According to r2SCAN+rVV10, the band of the Si-O stretch of OH bonded to Si (mixed with the bend of OH bonded to Si; motion of the slab's own bonds; 5 modes per cell) at the reacting site before the step O-H* + HfBr4 → O-HfBr3* + HBr on Q³ α-cristobalite SiO$_2$(101) surface (4.9 SiOH nm⁻²) (cell area 1.6 nm²) (remark: such values missed their lab check in r2SCAN+rVV10) has a harmonic freq. (intensity-weighted avg.) of 917 cm⁻¹ and a harmonic vibrational frequency upon H-to-D isotopic substitution of 880 cm⁻¹.
According to r²SCAN, a pair made of silicon at the hafnium position and carbon at the oxygen position in monoclinic hafnium(IV) oxide (charge +2, at a 3-fold site of O, C1 symmetry, local vibrational mode: the highest of 2) (remark: its lab check passed, but had no case like this) has a ν$_{harm}$ of 1033 cm⁻¹, a harmonic frequency with ¹³C substituted for ¹²C at the defect C atom of 1007 cm⁻¹, a wavenumber ν̃ in the harmonic approximation (Si-30 replacing Si-28 on the defect's Si site) of 1030 cm⁻¹ and a ¹⁸O-labelled mode wavenumber in the harmonic approximation (label replacing one ¹⁶O at 1.43 Å from the C of the defect) of 1024 cm⁻¹.
At the PBEsol at r2SCAN's lattice level, Mg on Si's site next to Si on N's site in beta-Si3N4 (P63/m) (charge -2, C1 but nearly Cs symmetry, local vibrational mode: the 2nd highest of 4 found about its light atoms, mostly of atoms other than the defect's Mg) (remark: further local modes may be missing) shows a ν$_{harm}$ of 1175 cm⁻¹.
According to PBEsol at r2SCAN's lattice, C on O's site in rutile SnO2 (P42/mnm) (charge +2, C1 symmetry, local vibrational mode: the 2nd highest of 3, mainly a stretch of O-C) (remark: its lab check passed, but had no case like this) has a ν$_{harm}$ of 1246 cm⁻¹.
At the PBEsol level, the band of the scissor of PH2 bonded to Si (one mode per cell) at the reacting site after the step PH3(g) → PH2* + H* (at the two atoms of one dimer (bare Si and bare Ge)) on pristine Si(001)(2×1) (cell area 2.4 nm²) (remark: the product may have lower forms) shows a ν̃_harm of 1023 cm⁻¹.
According to HSE06 at r2SCAN's lattice, a vacancy of Al next to interstitial H in alpha-Al2O3 (R-3c) (charge -2, C1 symmetry, local vibrational mode: the 2nd highest of 3, a bend or wag of H across its bond to O) has a ν$_{harm}$ of 1068 cm⁻¹.
At the ωB97X-D3(BJ) level, gaseous InClBr2⁻ (doublet, anion of: dibromochloroindium) shows a vibrational wavenumber in the harmonic approximation (mode 1 out of 6, lowest first) of 55 cm⁻¹, a vibrational wavenumber in the harmonic approximation (mode 2 out of 6, lowest first) of 71 cm⁻¹, a vibrational wavenumber in the harmonic approximation (mode 3 out of 6, lowest first) of 86 cm⁻¹, a vibrational wavenumber in the harmonic approximation (mode 4 out of 6, lowest first) of 205 cm⁻¹, a vibrational wavenumber in the harmonic approximation (mode 5 out of 6, lowest first) of 218 cm⁻¹ and a vibrational wavenumber in the harmonic approximation (mode 6 out of 6, lowest first) of 296 cm⁻¹.
At the ωB97X-D3(BJ) level, gaseous Ta(SH)⁻ (quartet, anion of: (sulfanyl)tantalum) shows a vibrational wavenumber in the harmonic approximation (mode 1 out of 3, lowest first) of 294 cm⁻¹, a vibrational wavenumber in the harmonic approximation (mode 2 out of 3, lowest first) of 470 cm⁻¹ and a vibrational wavenumber in the harmonic approximation (mode 3 out of 3, lowest first) of 2642 cm⁻¹.
According to ωB97X-D3(BJ), gaseous PdH2⁺ (doublet, rearranged, cation of: palladium dihydride) has a vibrational wavenumber in the harmonic approximation (mode 1 out of 3, lowest first) of 1167 cm⁻¹, a vibrational wavenumber in the harmonic approximation (mode 2 out of 3, lowest first) of 1302 cm⁻¹ and a vibrational wavenumber in the harmonic approximation (mode 3 out of 3, lowest first) of 3789 cm⁻¹.
At the RPBE at r2SCAN's lattice level, nitrogen in an interstitial position in 4H-carborundum (4H polytype, charge -1, C1 symmetry, local vibrational mode: the highest of 2, an asymmetric C-N-Si stretch) shows a ν$_{harm}$ of 1288 cm⁻¹.
According to PBEsol, the band of the O-H stretch of hydrogen-bonded OH bonded to Ge (one mode per cell) at the reacting site after the step O-H* + Hf(NMe2)4 → O-Hf(NMe2)3* + HNMe2 on Ge(100)-(2×1):H,OH (one of each per dimer, OH at the same end of every dimer in a row) (cell area 1.3 nm²) (remark: the product may have lower forms) has a ν̃_harm of 2980 cm⁻¹.
According to PBEsol, the band of the scissor of NH2 bonded to Al (2 modes per cell) at the reacting site after the step N-H* + Hf(NMe2)4 → N-Hf(NMe2)3* + HNMe2 on NH$_2$/H-terminated AlN(10$\bar{1}$0) (one NH$_2$ on each surface Al, one H on each surface N) (cell area 0.9 nm²) (remark: the product may have lower forms) has a harmonic freq. (intensity-weighted avg.) of 1500 cm⁻¹.